Calculated properties

- ordered Hf0.5Zr0.5C (P4/mmm): DFT (r2SCAN) permittivity at 633 nm (ε1) 3.4, permittivity at 633 nm (ε2) 15
- Sn6SbAs2Te3 (C2/m): r2SCAN+rVV10 energy of formation -0.14 eV/atom
- AgNiInF6 (P-31c): r2SCAN+U electrons per atom (filled shells, In 5p) 0.5, band centre from the valence band top (filled shells, In 5p) -5.18 eV, electrons per atom (filled shells, F 2p) 5.6, band centre from the valence band top (filled shells, F 2p) -4.27 eV
- NiAu3Zn (Cmcm): DFT (r2SCAN) absorption of a small sphere in water (400 to 700 nm) 19 μm²/μm³, absorption of a small sphere in water (700 to 1350 nm) 5.1 μm²/μm³
- MgCrN2 (P6_3/mmc): DFT (r2SCAN) field gradient Vzz (Mg) -0.36 ×10²¹ V/m², field gradient's asymmetry (Mg) 0.02, quadrupole coupling size (Mg) 1.71 MHz, highest NQR line (Mg) 0.514 MHz, field gradient Vzz (Cr) -4.45 ×10²¹ V/m², field gradient's asymmetry (Cr) 0.74
- Pd5SbSe (P4/mmm): DFT (r2SCAN) width of hyperbolic range 0.00 eV, mean interband ε2 from 800 to 2500 nm 30
- La4Bi2S9 (Pnma): r2SCAN+rVV10 shifted to the HSE06 gap refractive index at 589 nm (along a) 3.32, refractive index at 589 nm (along b) 3.21, refractive index at 589 nm (along c) 3.20
- Sr4SnS5 (I4): GW (G0W0 from r2SCAN) computed band gap 3.21 eV
- SrWF6 (P-1): r2SCAN+U mean Bader charge (Sr) 1.77 e, mean Bader charge (W) 2.75 e, mean Bader charge (F) -0.75 e
- CsAgGa2Br8 (P-3): r2SCAN+rVV10 electrons per atom (filled shells, Cs 5p) 6.0, band centre from the valence band top (filled shells, Cs 5p) -7.02 eV, electrons per atom (filled shells, Ag 4d) 9.9, band centre from the valence band top (filled shells, Ag 4d) -1.87 eV, electrons per atom (filled shells, Ga 4s) 1.0, band centre from the valence band top (filled shells, Ga 4s) -7.55 eV
- Sr7In3O2 (Cmmm): DFT (r2SCAN) magnetisation 0.010 T, spin polarisation at Fermi level -12 %
- Ta4W5 (P-3m1): DFT (r2SCAN) states at Fermi level with spin-orbit coupling 0.59 per eV per atom, cohesive energy with spin-orbit coupling 7.67 eV/atom
- RbKNpO4 (I4mm): r2SCAN+U field gradient Vzz (Rb) -2.45 ×10²¹ V/m², field gradient's asymmetry (Rb) 0.00, quadrupole coupling size (Rb) 7.92 MHz, highest NQR line (Rb) 3.96 MHz, field gradient Vzz (K) -0.54 ×10²¹ V/m², field gradient's asymmetry (K) 0.00
- struvite (NH4MgPO4·6H2O): hybrid DFT (HSE06) computed band gap 6.72 eV
- Zr2ZnGa2 (Fdd2): DFT (r2SCAN) elastic constant (C44) 77.5 GPa, elastic constant (C55) 82.6 GPa, elastic constant (C66) 75.7 GPa
- HoErY2N4 (P2/m): DFT (r2SCAN) energy of formation -2.01 eV/atom